Calculated properties

At the hybrid DFT (HSE06) level, Ti2MnS6 (space group C2/m) shows a net magnetization of 0.33 μ_B/atom.
According to vdW-DF3-opt1, the (100) surface of BaCaSb (space group P4/nmm) (7.4 Å film) has a surface energy per unit area of 0.58 J m-2.
According to hybrid DFT (HSE06), Sc4Au3In (space group R-3m, rhombohedral) (remark: doubtful: it includes the strain energy of another functional's geometry) has an E_f of -0.77 eV per atom.
According to hybrid DFT (HSE06), the (10-10) surface of NbMnAs (space group P-62m, hexagonal) (16.7 Å thick) (remark: not the ground state; doubtful: it includes the strain energy of another functional's geometry) has a surface energy per unit area of 1.41 J m-2.
At the DFT-LDA level, a (001)-oriented slab of Cr2ZrS4 (approximately 11 Å thick, indexed in the ordered unit cell, with Te on the outermost S sites) shows a workfunction of 4.73 eV.
At the PBEsol+D3(BJ) level, a Zn_In center (6-fold site) in In3S4 (space group I41/amd, tetragonal) (1 out of 12) shows an average DOS within approximately ±0.4 eV of the Fermi level of 0.280 states/eV per atom.
At the MACE-MPA-0 (machine-learned potential) level, a Ge_Al center (next to 3 Ni and 3 Pd) in Zr2PdNi3Al2 (space group P3m1, trigonal) (1 out of 8) shows a substitutional energy of 0.12 eV.
At the MS1 level, a (0001)-oriented slab of Co (thickness ~10 Å, Fe replacing the outermost Co atoms) shows a workfunction of 5.10 eV.
According to DFT-LDA, Ag12In2Sn (space group I4/m, tetragonal) (remark: doubtful: it includes the strain energy of another functional's geometry) has an enthalpy of mixing ΔH_mix from the I4/m end members Ag4In and Ag4Sn of -1.645 meV atom⁻¹.
At the DFT (PBEsol) level, a neutral Au vacancy in Rb2KAu3Bi2 (space group R-3m) (32-atom cell) (remark: doubtful: the cell, or its vacuum, may be too small for this result) shows a computed largest spacing between adjacent energy levels near the Fermi level of 0.322 eV.
At the DFT (r2SCAN) level, a neutral V_Ta center (next to 8 Ir and 4 Ta) in Ta3Ir5 (space group Cmmm, orthorhombic) (32 atoms per supercell) shows an average DOS within approximately ±0.4 eV of the Fermi level of 0.600 states/eV per atom.
According to r2SCAN+SOC, the (10-10) surface of TaAu5 (space group P-62m, hexagonal) (17.1 Å thick) has a workfunction of 5.22 eV.
At the DFT (r2SCAN) level, the (101) surface of Ti4Mo (space group I4/m, tetragonal) (8.7 Å thick) shows a mean nearest-neighbor separation of 2.577 angstrom, a z_max − z_min of the slab's atomic positions of 7.679 angstrom and a minimum distance between any two atoms of 2.407 angstrom.
At the TPSS level, an Y_Ti center in γ-CuTi-type TiAg (1 out of 16) (remark: doubtful: it includes the strain energy of another functional's geometry) shows a substitutional energy of 0.84 eV.
At the HISS level, a freestanding sheet of WSTe (space group Imm2, orthorhombic) (1-layer slab) shows a computed band gap Eg of 1.74 eV.
According to hybrid DFT (HSE06), a neutral V_Ni center in Ni3Ge (space group P63/mmc, hexagonal) (24 atoms per supercell) has an average DOS within approximately ±0.4 eV of the Fermi level of 0.416 states/eV per atom.